Calculated properties

Q: What does ωB97X-D3(BJ) give for the initial complex of RhF₆ with AlH(CH₃)₂ on the gas-phase ligand-exchange pathway to RhHF₅ + Al(CH₃)₂F (spin quartet)?
A: The rhodium–fluorine distance for the bond that the reaction cleaves is 1.99 angstrom, the bond order (Mayer) of the Rh–F bond broken on going from reactants to products is 0.43, the aluminum–hydrogen distance for the bond that the reaction cleaves is 1.58 angstrom, the bond order (Mayer) of the Al–H bond broken on going from reactants to products is 0.95, the r(Rh–H) for the bond made in the reaction is 3.87 angstrom and the Mayer bond order for the rhodium–hydrogen bond established in the course of the reaction is 0.00.

Q: What does ωB97X-D3(BJ) give for gaseous RhF(OH)⁻ (triplet, anion of: fluoro(hydroxo)rhodium)?
A: The distance between Rh and F is 1.962 angstrom, the distance between Rh and O is 1.961 angstrom and the F–Rh–O valence angle is 179 deg.

Q: What does ωB97X-D3(BJ) give for gaseous RhFCl (name: chlorofluororhodium)?
A: The distance between Rh and F is 1.856 angstrom, the distance between Rh and Cl is 2.190 angstrom and the Cl–Rh–F valence angle is 179 deg.

Q: What does ωB97X-D3(BJ) give for gaseous RhF4 (name: rhodium tetrafluoride)?
A: The r(Rh-F) (center to ligand) is 1.817 angstrom, the smallest angle subtended at rhodium by two bonded fluorine atoms is 90 deg and the maximum F-Rh-F angle is 180 deg.